- InGaZnO4 (amorphous, low density, 5.53 g/cm³), Ga atom (neighbours O at 1.83, 1.85 and 1.90 Å; nearest metal Zn at 2.87 Å; 1.69 Å from the defect) with the most spin in its sphere at an O vacancy (charge +1; the missing O was bonded to 1 In, 1 Ga and 1 Zn; nearest metals Ga at 1.7 Å, Zn at 1.9 Å, In at 2.3 Å, Ga at 2.8 Å and Ga at 3.3 Å): LAK on r2SCAN geometries (remark: not checked against measurements; a learned potential made the glass; the isotropic part lacks core polarization; this form is never the stable one in HSE06) ⁶⁹Ga isotropic hyperfine coupling constant 1643 MHz, ⁶⁹Ga principal HFCC (smallest in magnitude) 1572 MHz, intermediate-magnitude principal component of the gallium-69 hyperfine interaction 1573 MHz, principal ⁶⁹Ga hyperfine coupling constant of largest magnitude 1783 MHz
- amorphous Ga2O3, Ga atom (neighbours O at 1.84, 1.85, 1.86 and 1.87 Å; nearest metal Ga at 2.93 Å; 2.75 Å from the defect) at interstitial H (charge 0; as H on metal; nearest metals Ga at 1.8 Å, Ga at 2.3 Å, Ga at 2.7 Å, Ga at 3.0 Å and Ga at 3.0 Å): DFT-r2SCAN (remark: a learned potential made the glass; this method's Ga and In couplings were 30 to 70% too small in two measured radicals; the isotropic part lacks core polarization; this form is never the stable one in HSE06) ⁶⁹Ga isotropic hyperfine coupling constant -50.1 MHz, ⁶⁹Ga principal HFCC (smallest in magnitude) -46.1 MHz, intermediate-magnitude principal component of the gallium-69 hyperfine interaction -50.6 MHz, principal ⁶⁹Ga hyperfine coupling constant of largest magnitude -53.5 MHz
- amorphous Ga-Zn oxide (Ga:Zn = 5:1), Ga atom (neighbours O at 1.82, 1.87, 1.94 and 1.97 Å; nearest metal Ga at 2.84 Å; 1.64 Å from the defect) at an O vacancy holding one H (charge 0; as H on metal; the missing O was bonded to 3 Ga; nearest metals Ga at 1.6 Å, Ga at 1.7 Å, Ga at 1.9 Å, Zn at 3.2 Å and Ga at 3.3 Å): LAK on r2SCAN geometries (remark: not checked against measurements; a learned potential made the glass; the isotropic part lacks core polarization; this form is never the stable one in HSE06) ⁶⁹Ga isotropic hyperfine coupling constant 651 MHz, ⁶⁹Ga principal HFCC (smallest in magnitude) 619 MHz, intermediate-magnitude principal component of the gallium-69 hyperfine interaction 620 MHz, principal ⁶⁹Ga hyperfine coupling constant of largest magnitude 714 MHz
- amorphous gallium-zinc oxide (2:1 Ga:Zn), Ga atom (neighbours O at 1.90, 1.90, 1.90 and 1.99 Å; nearest metal Zn at 2.85 Å; 1.7 Å from the defect) with the most spin in its sphere at an O vacancy (charge +1; the missing O was bonded to 2 Ga and 1 Zn; nearest metals Zn at 1.6 Å, Ga at 1.7 Å, Ga at 3.1 Å, Ga at 3.3 Å and Ga at 3.3 Å): DFT-r2SCAN (remark: not checked against measurements; a learned potential made the glass; this method's Ga and In couplings were 30 to 70% too small in two measured radicals; the isotropic part lacks core polarization; this form is never the stable one in HSE06) ⁶⁹Ga isotropic hyperfine coupling constant 1323 MHz, ⁶⁹Ga principal HFCC (smallest in magnitude) 1272 MHz, intermediate-magnitude principal component of the gallium-69 hyperfine interaction 1275 MHz, principal ⁶⁹Ga hyperfine coupling constant of largest magnitude 1423 MHz